Simulation summary

According to BLYP, Cd$_{3}$SbBr$_{3}$ [Pm, No. 6] has a lowest optical phonon at the zone centre (negative if imaginary) of 23.70 cm⁻¹.

According to Stillinger-Weber (force field), Cd6HgS3Te4 [R3m] has a lowest optical phonon at the zone centre (negative if imaginary) of 24.73 cm⁻¹.

At the EAM (force field) level, CuAu$_{7}$ [Fmmm, No. 69] shows a lowest optical phonon at the zone centre (negative if imaginary) of 50.92 cm⁻¹.

According to PET-OMat-S (machine-learned potential), Ca3NbFe2S9 [P-3m1] has a lowest optical phonon at the zone centre (negative if imaginary) of -143.3 cm⁻¹.